According to PBEsol, the band of the Si-H stretch of SiH bonded to Ge (one mode per cell) at the reacting site after the step SiH2Cl* → SiH* + HCl(g) (at two bonded surface atoms (Ge-SiH2Cl and Ge-H)) on otherwise H-terminated Si(110) (1.3 nm² cell) (remark: the product may have lower forms) has a harmonic wavenumber of 1933 cm-1.

At the rev-vdW-DF2 level, the band of the symmetric C-H stretch of CH3 bonded to Ga (2 modes per cell) at the reacting site after the step O-H* + GaMe3 → O-GaMe2* + CH4 on α-cristobalite SiO2(101) surface with 4.9 single silanol groups per nm² (1.6 nm² cell) (remark: such values missed their lab check in r2SCAN+rVV10; the product may have lower forms) shows a harmonic wavenumber (intensity-weighted mean) of 2949 cm-1.

According to rev-vdW-DF2, the band of the bend of NH bonded to two Si (the highest in wavenumber of 3 such; one mode per cell) at the reacting site after the step Mo(CO)6 → Mo(CO)5* + CO on β-Si3N4(0001) with 6.0 NH2/nm² and 6.0 NH/nm² (1.5 nm² cell) (remark: such values missed their lab check in r2SCAN+rVV10; the product may have lower forms) has a harmonic wavenumber of 1160 cm-1.

According to r2SCAN+rVV10, the band of the Al-O stretch of OH bonded to Al (mixed with the motion of the slab's own bonds; one mode per cell) at the reacting site before the step O-H* + SiMe3(NMe2) → O-SiMe3* + HNMe2 on amorphous Al2O3 with 7.2 OH per nm² (1.1 nm² cell) (remark: such values missed their lab check in r2SCAN+rVV10; one small patch, and a learned potential made the glass) has a harmonic wavenumber of 824 cm-1 and a harmonic wavenumber with D in place of H of 808 cm-1.

According to RPBE at r2SCAN's lattice, interstitial F next to interstitial H in monoclinic HfO2 (space group P21/c) (charge +1, C1 symmetry, local vibrational mode: the 3rd highest of 3, a bend or wag of H across its bond to O) (remark: may lie within the host's longitudinal optical band) has a harmonic wavenumber of 808 cm-1.

According to r2SCAN, a defect pair of a boron-on-carbon substitution and an interstitial fluorine atom (B_C–F_i) in 4H-CSi (4H polytype, charge 0, Cs symmetry, local vibrational mode: the 2nd highest of 2, in a phonon gap) (remark: its lab check passed, but had no case like this) has a harmonic wavenumber of 681 cm-1, a harmonic wavenumber (¹⁰B in place of ¹¹B at the defect's B) of 689 cm-1 and a harmonic wavenumber (¹³C in place of ¹²C at a nearby C) of 673 cm-1.

According to r2SCAN+rVV10, the band of the N-H stretch of NH bonded to C and two Cu (one mode per cell) at the reacting site after the step aniline → NHPh* + H* (aniline dissociates at a bond to H) on Cu(111) with no preadsorbed species (0.9 nm² cell) (remark: such values missed their lab check in r2SCAN+rVV10; the product may have lower forms) has a harmonic wavenumber of 3454 cm-1, an anharmonic wavenumber (Morse estimate) of 3285 cm-1 and a harmonic wavenumber with D in place of H of 2525 cm-1.

At the PBEsol at r2SCAN's lattice level, interstitial C in wurtzite AlN (space group P63mc) (charge +2, C3v symmetry, local vibrational mode: the only one, mainly a stretch of N-C) shows a harmonic wavenumber of 1954 cm-1.

At the ωB97X-D3(BJ) level, gaseous CrH2⁺ (sextet, rearranged, cation of: chromium dihydride) shows a harmonic wavenumber (mode 1 of 3 in ascending order) of 580 cm-1, a harmonic wavenumber (mode 2 of 3 in ascending order) of 861 cm-1 and a harmonic wavenumber (mode 3 of 3 in ascending order) of 4103 cm-1.

At the r2SCAN+rVV10 level, the band of the C-H stretch of CH2 bonded to C and N (the higher in wavenumber of 2 such; one mode per cell) at the reacting site after the step Ge-H* + Hf(NEtMe)4 → Ge-Hf(NEtMe)3* + HNEtMe on Ge(100)-(2×1), with one H on each dimer atom (1.3 nm² cell) (remark: the product may have lower forms) shows a harmonic wavenumber of 3036 cm-1, an anharmonic wavenumber (Morse estimate) of 2905 cm-1 and a harmonic wavenumber with D in place of H of 2246 cm-1.

At the RPBE at r2SCAN's lattice level, a defect pair of a lanthanum-on-hafnium substitution and an interstitial hydrogen atom (La_Hf–H_i) in HfO4Zr (space group Pc) (polar orthorhombic phase, Hf and Zr in alternate (001) planes, charge 0, C1 symmetry, local vibrational mode: the highest of 2, mainly a stretch of O-H) shows a harmonic wavenumber of 3488 cm-1.